{"formula": "InYAl2N4", "sg": "P3m1", "xc": "PET-MAD-S 1.6 (machine-learned potential)", "bulk modulus B [GPa]": 154}
{"formula": "HfS2", "case": "2D sheet", "xc": "DFT (PBEsol)", "calculated E_g (direct) [eV]": 1.968}
{"formula": "B-α CsSnI3", "case": "uniaxially strained by +1% along [001]", "xc": "HSE06 hybrid DFT", "calculated band gap [eV]": 0.8}
{"formula": "CuAg2Sn", "sg": "Fm-3m", "xc": "SevenNet-l3i5 (machine-learned potential)", "average volume per atom [Å³ per atom]": 18}
{"formula": "TiRuIr2O8", "sg": "Pmmm", "xc": "DFT (PBE)", "remark": "without LO-TO splitting", "maximum zone-center phonon frequency (no LO-TO splitting) [cm⁻¹]": 738}
{"formula": "Mg3Sb", "sg": "Pm-3m", "xc": "r2SCAN meta-GGA", "lattice parameter a [Å]": 4.471, "theoretical density [g/cm³]": 3.616, "mean NN distance [Å]": 3.162}
{"formula": "Ba2RuSnO6", "sg": "P4/mmm", "case": "+1% uniaxial strain along [100]", "xc": "DFT (PBE)", "magnetic moment per atom [μB per atom]": 0.2}
{"formula": "Na2TiMoO6", "sg": "R3", "xc": "LAK", "remark": "doubtful: it includes the strain energy of another functional's geometry", "formation energy from the elements [eV/atom]": -2.6}